A P_{O} center (3-fold site) in orthorhombic Zr3GeO8 (#42) (on 1 of 16 sublattice sites) was studied in DFT-HSE06, where its computed widest gap near the Fermi level equals 1.640 eV, its computed gap between filled and empty levels equals 1.640 eV, its net spin moment of the cell equals 1 μB and its largest spin moment on one atom equals 0.334 μB.
Within DFT (LDA), the (010) monoclinic Ca3Ni2Ga4 surface (#12) (4.3 Å thick) is found to have a computed band gap of 0.00 eV.
Within DFT-r2SCAN, tetragonal AgIn2PTe2 (#119) is found to have an elastic constant C44 of 22.25 GPa, a Poisson's ratio (Hill average) of 0.337, a longitudinal speed of sound in a polycrystal of 3.641 km/s, a transverse speed of sound in a polycrystal of 1.804 km/s and an elastic Debye temperature of 191.9 K.
Within vdW-DF2, the (100) tetragonal CaNiO3 surface (#140) (5.0 Å thick) (remark: doubtful: it includes the strain energy of another functional's geometry) is found to have a surface energy of 0.79 J/m².
the (100) monoclinic In6GaBi2 surface (#12) (9.2 Å thick) was studied in DFT (LDA), where its density of states within about 0.2 eV of the Fermi level equals 0.524 states/eV per atom.
Within r2SCAN+D4, a P_{Se} center in orthorhombic Cd3ZnS2Se2 (#35) (on 1 of 8 sublattice sites) is found to have a substitution energy of 2.36 eV.
tetragonal Fe2ZnAl (#123) was studied in v2-sregTM, where its density of states within about 0.4 eV of the Fermi level equals 0.606 states/eV per atom, its spin polarisation near the Fermi level equals -48.90 % and its largest spin moment on one atom equals 2.142 μB.
Within r2SCAN+rVV10, a Hf_{Zr} center in orthorhombic ZrCoSi (#62) (on 1 of 8 sublattice sites) is found to have a density of states within about 0.4 eV of the Fermi level of 0.647 states/eV per atom.
Within DFT-r2SCAN, the (11-20) rhombohedral Mg2Pb3S3Se2 surface (#160) (6.0 Å thick) is found to have an electron affinity of 4.12 eV.
The (010) surface of Sc2GaAlN4 (C2/m) (7.7 Å film) was studied in DFT-HSE06, where its computed smallest direct gap equals 2.134 eV.
Within vdW-DF3-opt2, a film, in (11-20) orientation, of V2IrC (approximately 7 Å thick, indexed in the ordered unit cell, with Ru on the outermost Ir sites) is found to have a work function of 4.31 eV.
Within DFT-HSE06, the (11-20) surface of Ca5Mg (P-6m2) (3.8 Å film) is found to have a work function of 2.80 eV.